Computed values

With r2SCAN+rVV10, we obtain for the (20-21) surface of NaLiTe6 (P3m1) a surface energy per unit area of 0.34 J m-2.

Calculations on a cubic PtSbAs(210) slab (P213) with DFT (r2SCAN) (remark: may be polar) yield a surface energy per unit area of 1.29 J m-2.

Calculations on a rhombohedral In2NaN2(0001) slab (R-3m) with r2SCAN+rVV10 yield a surface energy per unit area of 0.77 J m-2.

Calculations on a hexagonal GaZn3Mg2(10-13) slab (P63/mmc) with DFT (r2SCAN) yield a surface energy per unit area of 0.83 J m-2.

Calculations on a rhombohedral SnCa4Te5(0001) slab (R-3m) with r2SCAN+rVV10 (remark: may be polar) yield a surface energy per unit area of 1.41 J m-2.

With DFT (r2SCAN), we obtain for a tetragonal Pb3SrO(001) slab (P4/nmm) a surface energy per unit area of 0.15 J m-2.

With DFT (r2SCAN), we obtain for a tetragonal Bi3LaCa4O(111) slab (P4/mmm) a surface energy per unit area of 0.74 J m-2.

Calculations on the (110) surface of bcc SF6 (Im-3m) with r2SCAN+rVV10 yield a surface energy per unit area of 0.07 J m-2.

Calculations on the (100) surface of AgScS2 (I41/amd) with DFT (r2SCAN) yield a surface energy per unit area of 0.44 J m-2.

With DFT (r2SCAN), we obtain for the (100) surface of Sr2MgTeO6 (C2/m) a surface energy per unit area of 1.44 J m-2.

Calculations on an orthorhombic InZnCsAs2(100) slab (Pnma) with r2SCAN+rVV10 yield a surface energy per unit area of 0.49 J m-2.

Calculations on a monoclinic Cs2KScB2O6(101) slab (P21) with DFT (r2SCAN) yield a surface energy per unit area of 0.34 J m-2.

With r2SCAN+rVV10, we obtain for the (210) facet of cubic PbS2 (lead disulfide) (Pa-3) a surface energy per unit area of 0.37 J m-2.

With DFT-LDA, we obtain for a tetragonal GaIn2Mg5(111) slab (I4/mcm) a surface energy per unit area of 0.73 J m-2.

Calculations on a hexagonal Sc3As2Te(0001) slab (P63/mmc) with DFT (r2SCAN) yield a surface energy per unit area of 1.00 J m-2.

With r2SCAN+U, we obtain for a monoclinic TiMnSiO5(11-1) slab (C2/c) (remark: perhaps lowered by a distortion) a surface energy per unit area of 1.13 J m-2.

With DFT (r2SCAN), we obtain for the (11-28) surface of RaPo (P63/mmc) a surface energy per unit area of 0.38 J m-2.

Calculations on the (110) surface of Tm3As2S3 (I4/mmm) with r2SCAN+rVV10 yield a surface energy per unit area of 0.93 J m-2.

With DFT (r2SCAN), we obtain for a cubic AlRh4Mg3(310) slab (Im-3m) a surface energy per unit area of 2.04 J m-2.

Calculations on a tetragonal BiCaNaRb2Se(101) slab (P4/nmm) with r2SCAN+rVV10 yield a surface energy per unit area of 0.40 J m-2.

Calculations on a half-Heusler BiCoZr(110) slab (ISPIN = 1) with DFT (r2SCAN) yield a surface energy per unit area of 1.58 J m-2.

Calculations on the (001) surface of MgHgSn2P4 (I-42m) with r2SCAN+rVV10 yield a surface energy per unit area of 0.86 J m-2.

With DFT (PBEsol), we obtain for a tetragonal PdBa2(001) slab (I41/amd) a surface energy per unit area of 0.42 J m-2.

With DFT (r2SCAN), we obtain for the (013) surface of Nb19Ge5 (Pmmm) a surface energy per unit area of 2.21 J m-2.